Calculated properties

V2ZrO6 (space group Cm) was studied in r2SCAN+U and HSE06, where its stiffness matrix element C46 equals 6.6 GPa.

In3AsSe2S (space group Pmn21) was studied in r2SCAN+rVV10 and r2SCAN, where its stiffness matrix element C11 equals 76.0 GPa, its stiffness matrix element C12 equals 8.7 GPa, its stiffness matrix element C13 equals 21.9 GPa, its stiffness matrix element C22 equals 58.2 GPa, its stiffness matrix element C23 equals 22.7 GPa and its stiffness matrix element C33 equals 40.0 GPa.

NdK2P5O15 (space group Cc) was studied in r²SCAN, where its stiffness matrix element C46 equals -0.3 GPa.

Within r²SCAN, niocalite (NbCa7Si4O17F) is found to have a stiffness matrix element C44 of 55.0 GPa, a stiffness matrix element C55 of 45.4 GPa, a stiffness matrix element C66 of 51.7 GPa, a stiffness matrix element C15 of 6.3 GPa, a stiffness matrix element C25 of -5.4 GPa and a stiffness matrix element C35 of 1.7 GPa.

Ba5OSe4 (space group I4) was studied in r2SCAN+rVV10 and r2SCAN, where its stiffness matrix element C11 equals 82.3 GPa, its stiffness matrix element C12 equals 23.9 GPa, its stiffness matrix element C13 equals 14.9 GPa, its stiffness matrix element C33 equals 83.1 GPa, its stiffness matrix element C44 equals 15.7 GPa and its stiffness matrix element C66 equals 25.1 GPa.

Within r²SCAN, Pb3Na6P4S16 (space group R3m) is found to have a stiffness matrix element C11 of 46.4 GPa, a stiffness matrix element C12 of 17.6 GPa, a stiffness matrix element C13 of 13.7 GPa, a stiffness matrix element C33 of 41.3 GPa, a stiffness matrix element C44 of 13.5 GPa and a stiffness matrix element C14 of -2.0 GPa.

defect chalcopyrite CdIn2Se4 (space group I-4) was studied in r2SCAN+rVV10 and r2SCAN, where its stiffness matrix element C16 equals 0.6 GPa.

Within r²SCAN, roquesite (copper indium sulfide) is found to have a stiffness matrix element C11 of 94.3 GPa, a stiffness matrix element C12 of 62.6 GPa, a stiffness matrix element C13 of 63.7 GPa, a stiffness matrix element C33 of 96.2 GPa, a stiffness matrix element C44 of 39.7 GPa and a stiffness matrix element C66 of 37.6 GPa.

HfGeS4 (space group Cmc21) was studied in r2SCAN+rVV10 and r2SCAN, where its stiffness matrix element C11 equals 142 GPa, its stiffness matrix element C12 equals 16.1 GPa, its stiffness matrix element C13 equals 16.3 GPa, its stiffness matrix element C22 equals 31.8 GPa, its stiffness matrix element C23 equals 17.5 GPa and its stiffness matrix element C33 equals 77.3 GPa.

Within r²SCAN, Bi4Ni4Zr2Hf (space group I-42m) is found to have a stiffness matrix element C11 of 194 GPa, a stiffness matrix element C12 of 62.7 GPa, a stiffness matrix element C13 of 62.3 GPa, a stiffness matrix element C33 of 188 GPa, a stiffness matrix element C44 of 52.9 GPa and a stiffness matrix element C66 of 58.9 GPa.

ferroelectric lithium niobate was studied in r²SCAN, where its stiffness matrix element C11 equals 207 GPa, its stiffness matrix element C12 equals 62.2 GPa, its stiffness matrix element C13 equals 69.2 GPa, its stiffness matrix element C33 equals 241 GPa, its stiffness matrix element C44 equals 59.0 GPa and its stiffness matrix element C14 equals 11.3 GPa. In experiments on it, the C11 is 203 GPa (single crystal), the C12 is 55 GPa (single crystal, 298 K), the C13 is 75 GPa (single crystal, constant field), the C33 is 242.4 GPa (single crystal) and the C44 is 60 GPa (single crystal, constant field).

MgZn2Te3 (space group Cc) was studied in r2SCAN+rVV10 and r2SCAN, where its stiffness matrix element C11 equals 77.9 GPa, its stiffness matrix element C12 equals 34.7 GPa, its stiffness matrix element C13 equals 28.7 GPa, its stiffness matrix element C22 equals 78.4 GPa, its stiffness matrix element C23 equals 29.5 GPa and its stiffness matrix element C33 equals 82.3 GPa.

Within r²SCAN, Al2GeS (space group I-42d) is found to have a stiffness matrix element C11 of 99.5 GPa, a stiffness matrix element C12 of 56.4 GPa, a stiffness matrix element C13 of 50.3 GPa, a stiffness matrix element C33 of 109 GPa, a stiffness matrix element C44 of 49.1 GPa and a stiffness matrix element C66 of 54.1 GPa.

Mg2CaSbAs (space group P3m1) was studied in r2SCAN+rVV10 and r2SCAN, where its stiffness matrix element C11 equals 97.4 GPa, its stiffness matrix element C12 equals 33.7 GPa, its stiffness matrix element C13 equals 25.2 GPa, its stiffness matrix element C33 equals 85.3 GPa, its stiffness matrix element C44 equals 38.0 GPa and its stiffness matrix element C14 equals 1.7 GPa.

Within r2SCAN+rVV10 and r2SCAN, Au6Cs4S5 (space group P31m) is found to have a stiffness matrix element C11 of 28.9 GPa, a stiffness matrix element C12 of 14.0 GPa, a stiffness matrix element C13 of 14.1 GPa, a stiffness matrix element C33 of 18.5 GPa, a stiffness matrix element C44 of 11.0 GPa and a stiffness matrix element C15 of 4.1 GPa.

Within r²SCAN, MgBaTe2O7 (space group Ama2) is found to have a stiffness matrix element C11 of 234 GPa, a stiffness matrix element C12 of 53.2 GPa, a stiffness matrix element C13 of 54.0 GPa, a stiffness matrix element C22 of 95.3 GPa, a stiffness matrix element C23 of 29.7 GPa and a stiffness matrix element C33 of 242 GPa.

zinc hydroxide (space group P212121) was studied in r²SCAN, where its stiffness matrix element C44 equals 16.5 GPa, its stiffness matrix element C55 equals 26.2 GPa and its stiffness matrix element C66 equals 14.5 GPa.

gallium(III) sulfide (space group Cm) was studied in r2SCAN+rVV10 and r2SCAN, where its stiffness matrix element C46 equals -0.8 GPa.

Within r2SCAN+rVV10 and r2SCAN, zinc indium sulfide (space group R3m) is found to have a stiffness matrix element C11 of 110 GPa, a stiffness matrix element C12 of 48.6 GPa, a stiffness matrix element C13 of 28.7 GPa, a stiffness matrix element C33 of 64.5 GPa, a stiffness matrix element C44 of 12.5 GPa and a stiffness matrix element C14 of -3.6 GPa.

SrMg3TiN4 (space group Cm) was studied in r²SCAN, where its stiffness matrix element C11 equals 193 GPa, its stiffness matrix element C12 equals 79.6 GPa, its stiffness matrix element C13 equals 78.8 GPa, its stiffness matrix element C22 equals 221 GPa, its stiffness matrix element C23 equals 61.3 GPa and its stiffness matrix element C33 equals 179 GPa.

NbCu3Se3S (space group R3m) was studied in r²SCAN, where its stiffness matrix element C11 equals 75.4 GPa, its stiffness matrix element C12 equals 22.4 GPa, its stiffness matrix element C13 equals 25.1 GPa, its stiffness matrix element C33 equals 63.7 GPa, its stiffness matrix element C44 equals 29.6 GPa and its stiffness matrix element C14 equals 7.2 GPa.

AuMgLaP2 (space group P3m1) was studied in r²SCAN, where its stiffness matrix element C11 equals 155 GPa, its stiffness matrix element C12 equals 47.9 GPa, its stiffness matrix element C13 equals 44.1 GPa, its stiffness matrix element C33 equals 129 GPa, its stiffness matrix element C44 equals 30.7 GPa and its stiffness matrix element C14 equals 4.4 GPa.

Ga2MgSiN4 (space group I-42m) was studied in r²SCAN, where its stiffness matrix element C11 equals 300 GPa, its stiffness matrix element C12 equals 134 GPa, its stiffness matrix element C13 equals 159 GPa, its stiffness matrix element C33 equals 250 GPa, its stiffness matrix element C44 equals 170 GPa and its stiffness matrix element C66 equals 146 GPa.

Within r²SCAN, magnesium germanium phosphide (space group P-4m2) is found to have a stiffness matrix element C11 of 136 GPa, a stiffness matrix element C12 of 19.9 GPa, a stiffness matrix element C13 of 51.7 GPa, a stiffness matrix element C33 of 129 GPa, a stiffness matrix element C44 of 39.5 GPa and a stiffness matrix element C66 of 15.1 GPa.

Within r²SCAN, Al2CuAsSe2 (space group I-4m2) is found to have a stiffness matrix element C11 of 132 GPa, a stiffness matrix element C12 of 32.9 GPa, a stiffness matrix element C13 of 57.2 GPa, a stiffness matrix element C33 of 101 GPa, a stiffness matrix element C44 of 44.3 GPa and a stiffness matrix element C66 of 22.1 GPa.

Within r²SCAN, CdMg2S3 (space group Fdd2) is found to have a stiffness matrix element C44 of 29.4 GPa, a stiffness matrix element C55 of 29.5 GPa and a stiffness matrix element C66 of 10.7 GPa.

Within r²SCAN, ZnMg2Se2S (space group Cmc21) is found to have a stiffness matrix element C11 of 89.1 GPa, a stiffness matrix element C12 of 47.5 GPa, a stiffness matrix element C13 of 39.5 GPa, a stiffness matrix element C22 of 87.2 GPa, a stiffness matrix element C23 of 38.9 GPa and a stiffness matrix element C33 of 91.4 GPa.

Sn3GeSe4 (space group Pm) was studied in r2SCAN+rVV10 and r2SCAN, where its stiffness matrix element C11 equals 35.3 GPa, its stiffness matrix element C12 equals 31.8 GPa, its stiffness matrix element C13 equals 15.8 GPa, its stiffness matrix element C22 equals 78.8 GPa, its stiffness matrix element C23 equals 12.4 GPa and its stiffness matrix element C33 equals 54.8 GPa.

ZrAg2Cs2Te4 (space group C222) was studied in r2SCAN+rVV10 and r2SCAN, where its stiffness matrix element C44 equals 14.0 GPa, its stiffness matrix element C55 equals 11.3 GPa and its stiffness matrix element C66 equals 13.9 GPa.

Within r²SCAN, SrCa3Sn2 (space group Pmc21) is found to have a stiffness matrix element C11 of 64.0 GPa, a stiffness matrix element C12 of 28.2 GPa, a stiffness matrix element C13 of 20.6 GPa, a stiffness matrix element C22 of 60.4 GPa, a stiffness matrix element C23 of 16.4 GPa and a stiffness matrix element C33 of 47.8 GPa.

Ca3Gd4O9 (space group R3) was studied in r2SCAN and HSE06, where its stiffness matrix element C11 equals 189 GPa, its stiffness matrix element C12 equals 101 GPa, its stiffness matrix element C13 equals 63.5 GPa, its stiffness matrix element C33 equals 228 GPa, its stiffness matrix element C44 equals 31.1 GPa and its stiffness matrix element C14 equals 7.6 GPa.

Within r²SCAN, BaZn2Ti2O7 (space group Imm2) is found to have a stiffness matrix element C44 of 56.1 GPa, a stiffness matrix element C55 of 55.7 GPa and a stiffness matrix element C66 of 88.3 GPa.